Calculated properties

Calculations on AlH(CH<sub>3</sub>)<sub>2</sub>Cl* → Al(CH<sub>3</sub>)<sub>2</sub>Cl* + H* on Al/Rh-terminated RhAl(110) with harmonic transition-state theory on optB88-vdW//rev-vdW-DF2 (remark: the same calculation in rev-vdW-DF2 missed its lab check on barriers) yield a log10 of the backward rate constant in s⁻¹ (300 °C, per site at unit coverages) of 12.9.

With harmonic transition-state theory on rev-vdW-DF2, we obtain for the reaction Cu(CH3N(CH3)CH2C(CH3)O)(dmap)* → Cu(dmap)* + CH3N(CH3)CH2C(CH3)O* on Al-terminated θ-CuAl2(001) (dmap: 1-dimethylamino-2-propoxide) (remark: this method missed its lab check on barriers; an earlier saddle may be higher) a log10 of the backward rate constant in s⁻¹ (300 °C, per site at unit coverages) of 0.6.

With harmonic transition-state theory on r²SCAN+rVV10//rev-vdW-DF2, we obtain for AlH<sub>2</sub>* → AlH* + H* on Al/Co-terminated CoAl(110) (remark: the same calculation in rev-vdW-DF2 missed its lab check on barriers; the slab's lower magnetic state isn't used) a log10 of the backward rate constant in s⁻¹ (300 °C, per site at unit coverages) of 12.2.

Calculations on the reaction SiHF* → SiH* + F* on Si-terminated C54-TiSi2(111) precovered with 17.6 Si per nm² (1.36 nm² cell) with harmonic transition-state theory on rev-vdW-DF2 (remark: this method missed its lab check on clean surfaces' barriers; the surface itself rearranges; the layer rearranges into a lower form than its reference; an adsorbed state may be short-lived; the layer has a lower arrangement that the search missed; the search may have missed a lower arrangement of the layer) yield a log10 of the backward rate constant in s⁻¹ (300 °C, per site at unit coverages) of 3.5.

With harmonic transition-state theory on optB88-vdW//rev-vdW-DF2, we obtain for the reaction TiBr4* + AlH2* → AlH2Br* + TiBr3* on Al-terminated γ-TiAl(110) (remark: the same calculation in rev-vdW-DF2 missed its lab check on barriers; a bond is so stretched that an adsorbate may be little more than its pieces) a log10 of the backward rate constant in s⁻¹ (300 °C, per site at unit coverages) of 8.9.

With harmonic transition-state theory on RPBE//rev-vdW-DF2, we obtain for cyclo[C(CH)CCCHCH]* to CHC(C)CHCHC* over Si-terminated NiSi<sub>2</sub>(111) (remark: the surface itself rearranges; the saddle has no imaginary mode on a rigid slab) a log10 of the backward rate constant in s⁻¹ (300 °C) of 3.4.

With harmonic transition-state theory on RPBE//rev-vdW-DF2, we obtain for the reaction MoO(CH2CHCHCH2)* → Mo(CH2CHCHCH2)* + O* on Mo(110) (remark: no saddle was found on the path) a log10 of the backward rate constant in s⁻¹ (300 °C, per site at unit coverages) of 7.0.

With harmonic transition-state theory on r²SCAN+rVV10//rev-vdW-DF2, we obtain for *SiH<sub>4</sub> → *SiH<sub>3</sub> + *H on Rh(111) predosed with chlorine to 4.0 atoms nm⁻² (simulation cell of 1.01 nm² in the surface plane) (remark: the same calculation in rev-vdW-DF2 missed its lab check on clean surfaces' barriers; an adsorbed state may be short-lived; no saddle was found on the path; the slab's lower magnetic state isn't used; further bonds break past the saddle) a log10 of the backward rate constant in s⁻¹ (300 °C, per site at unit coverages) of -5.1.